crystal & system & theory & remark & C_Q(¹⁷O) [MHz] \\
\hline
amorphous InGaZnO4 generated with a cooling rate of 3 K/ps & O atom (bonded to 1 In, 1 Ga and 1 Zn; 2.96 Å from the defect) at interstitial H (charge +1; as a hydroxyl; nearest metals Zn at 2.4 Å, In at 2.6 Å, In at 2.7 Å, In at 2.8 Å and In at 2.8 Å) & LAK on r2SCAN geometries & such values missed their lab check; a learned potential made the glass & 5.02 \\